First-principles data

Formula	Space group	Case	Method	Remark	Result
gas-phase reaction HfCl3(NiPr2) → HfHCl3 + iPrN=CMe2	-	-	transition-state theory on ωB97M(2)//PBE0-D3(BJ)	not checked against measurements; the saddle lies below the separated products	log10 of the high-pressure rate constant in s⁻¹ (200 °C) -5.8; log10 of the high-pressure rate constant in s⁻¹ (300 °C) -2.4; log10 of the high-pressure rate constant in s⁻¹ (400 °C) 0.0
gas-phase reaction WOCl3 → WOCl2 + Cl	-	-	a collision-limit estimate on r2SCAN-D4//PBE0-D3(BJ) with Lindemann falloff	not checked against measurements; a ground state's spin is unsure	log10 of an upper bound on the rate constant in s⁻¹ (300 °C, in 100 Pa of N2) -18.2
adlayer of dmap on Cu(111)	-	0.9 nm² cell, dmap: 1-dimethylamino-2-propoxide	rev-vdW-DF2	-	work function (1.1 per nm²) 3.65 eV; mean Bader charge per adsorbate (1.1 per nm²) -0.53 e; work function (2.2 per nm²) 3.39 eV; mean Bader charge per adsorbate (2.2 per nm²) -0.57 e; work function (3.3 per nm²) 3.19 eV; mean Bader charge per adsorbate (3.3 per nm²) -0.58 e
wurtzite GaN with Lu on 25% of the cation sites	-	stress-free, one quasi-random Ga36Lu12N48 cell	r²SCAN	not checked against measurements	longitudinal sound speed along c at open circuit 6.17 km/s
an isolated pair of neutral Cr and Pt atoms	-	lowest electronic state found, head-on collision, by centre-of-mass energy	scalar-relativistic MP2	not checked against measurements; lacks spin-orbit coupling, which matters here	distance of closest approach (at 30 eV) 1.294 Å; distance of closest approach (at 100 eV) 1.068 Å
H atom transfer from adsorbed C₂H₄ to the Al-terminated RuAl(100) surface, leaving CH₂CH*	-	-	rev-vdW-DF2	this method missed its lab check	activation barrier from the adsorbed reactant 1.15 eV; energy of the transition state relative to the gas-phase reactant 0.21 eV
Sc-substituted GaN in the layered hexagonal phase, kept flat, with Sc at 66.7% cation-site occupancy	-	stress-free, one quasi-random Sc32Ga16N48 cell	r²SCAN	the same calculation in HSE06 missed its lab check	calculated band gap (counting any defect levels) 1.51 eV
adsorbed CH₃Br on β-phase Mo₂N(001) with a mixed Mo–N termination	-	-	RPBE//rev-vdW-DF2	the same calculation in rev-vdW-DF2 missed its lab check	adsorption energy (negative if bound) -0.22 eV; formation energy (against CH4(g), HBr(g) and H2(g)) 0.62 eV
α-cristobalite SiO₂(101) terminated by 4.9 non-geminal single silanol groups per nm²	-	reaction O-Sn(NMe2)3* → O-SnH(NMe2)2* + MeN=CH2 (β-hydride elimination; following O-H* + Sn(NMe2)4 → O-Sn(NMe2)3* + HNMe2; the grafted Sn is bonded to one O of the surface), 1.63 nm² cell	RPBE//r2SCAN+rVV10	not checked against measurements	activation barrier 2.23 eV
gas-phase reaction TaI5 + H2S → TaI4(SH) + HI	-	-	transition-state theory on ωB97M(2)//PBE0-D3(BJ)	not checked against measurements; the barrier from the reactants' complex may be much higher	log10 of the rate per molecule in s⁻¹ under 100 Pa of the co-reactant (200 °C) -0.9; log10 of the rate per molecule in s⁻¹ under 100 Pa of the co-reactant (300 °C) -0.3; log10 of the rate per molecule in s⁻¹ under 100 Pa of the co-reactant (400 °C) 0.1
gaseous WClBr2	-	name: dibromochlorotungsten	binary-encounter-Bethe (BEB) theory on Hartree-Fock orbitals with an ωB97M-V threshold	not checked against measurements; Hartree-Fock's electronic state may differ from DFT's	peak total electron-impact ionization cross section 15.0 Å²; electron energy at the peak of the ionization cross section 66 eV
dissociative electron attachment to gas-phase Fe(O₂CH) giving Fe⁻ + O₂CH	-	-	CCSD(T)//ωB97X-D3(BJ)	not checked against measurements; a ground state's spin is unsure	thermochemical threshold energy at 0 K 4.01 eV
tetragonal (P42/nmc) phase of Hf₀.₅Zr₀.₅O₂ doped with Ba on 3.12% of cation sites, with 1.56% of the O sites vacant for charge compensation	-	clamped to the polar phase's (111) plane at -1% biaxial strain, in its own lowest orientation, one quasi-random Zr16Hf15BaO63 cell	GGA-PBEsol	not checked against measurements; the tetragonal cell is distorted, and is tetragonal only on average	mean optical permittivity 5.33
diamond cubic elemental silicon	Fd3̄m	Al-In pair (Al_Si–In_Si), charge -1, spin 1/2, about C3v symmetry, nucleus: Si with 4 Si at 2.35 to 2.36 Å, 7.92 Å from the atom with the most spin, mean of 3 alike	PBEsol on HSE06 geometries	the isotropic part lacks core polarization	isotropic ²⁹Si hyperfine coupling a -11.5 MHz; axial ²⁹Si hyperfine coupling b (A∥ = a + 2b) -1.66 MHz
dissociation of adsorbed AlI₃ into adsorbed AlI₂ and I on the Al/Ir-terminated IrAl(110) surface	-	-	rev-vdW-DF2	it probably has a faster way to split	Al-I distance in the transition state (breaking bond) 3.28 Å; magnitude of the transition state's imaginary frequency (rigid slab) 23 cm-1; net Bader charge on the adsorbate in the transition state 0.41 e; zero-point correction to the forward barrier 0.00 eV
periclase (magnesia)	-	magnesium–oxygen divacancy (V_Mg–V_O), in its lowest form at each charge	DD-r2SCAN	the supercell may bias an open shell's anisotropy; not checked against measurements	lowest principal value of the elastic dipole (positive if it expands the crystal) (charge -1, Fermi level at the valence band top) 1.5 eV; middle principal value of the elastic dipole (positive if it expands the crystal) (charge -1, Fermi level at the valence band top) 4.7 eV; highest principal value of the elastic dipole (positive if it expands the crystal) (charge -1, Fermi level at the valence band top) 4.7 eV